Computed values

According to r²SCAN, Hg4Cd4SSeTe6 (Pmm2, orthorhombic) has an energy of mixing from Cd8SSeTe6 and Hg8SSeTe6 in the Pmm2 structure of 4.434 meV/atom.

At the GGA-PBE level, Cd5Hg3SSeTe6 (P1) shows an energy of mixing from Cd8SSeTe6 and Hg8SSeTe6 in the Pmm2 structure of -0.635 meV/atom.